We ran PBE on rutile titanium dioxide (P4_2/mnm) (uniaxial strain ∥ [001]: -2%) and found that its lowest optical-branch frequency at the BZ center (negative for an imaginary mode) is 29.82 cm-1, its average ε∞ is 7.782 and its directionally averaged long-wavelength refractive index is 2.790. Measurements on unstrained TiO2 (rutile, P42/mnm) find an electronic permittivity of 7.3 (square of refractive index) and a refractive index of 2.71 (pigment).
When orthorhombic Zn3Cd3S5Se (Pmm2) is calculated with PET-MAD-S 1.6 (machine-learned potential), the lowest optical-branch frequency at the BZ center (negative for an imaginary mode) is -118.8 cm-1.
We ran PBEsol on orthorhombic Ni3PbS4 (Pmmm) and found that its lowest optical-branch frequency at the BZ center (negative for an imaginary mode) is -76.09 cm-1.
We ran PBEsol on trigonal InAg2Ni (P3m1) and found that its lowest optical-branch frequency at the BZ center (negative for an imaginary mode) is 63.00 cm-1.
We ran PBE on AgCu3O2 (R-3m) and found that its lowest optical-branch frequency at the BZ center (negative for an imaginary mode) is 82.09 cm-1.
When t-hafnium oxide (15 GPa) is calculated with PBE, the lowest optical-branch frequency at the BZ center (negative for an imaginary mode) is 114.9 cm-1 and the average ε∞ is 5.092. In the lab, HfO2 (phase not stated) at ambient pressure shows an electronic permittivity of 4 (refractive index squared).
We ran PET-OMAD-S+D3(BJ) (machine-learned potential) on rhombohedral CdBaF2Cl2 (R-3m) (fixed BaHgF2Cl2 cell) and found that its lowest optical-branch frequency at the BZ center (negative for an imaginary mode) is -141.8 cm-1.
When GeBiSbTe4 (R3m) is calculated with rVV10, the lowest optical-branch frequency at the BZ center (negative for an imaginary mode) is 34.48 cm-1.